Simulation summary

## IrCu [P4/nmm]
PBEsol results
lowest zone-center optical phonon frequency (negative if imaginary): 120.5 1/cm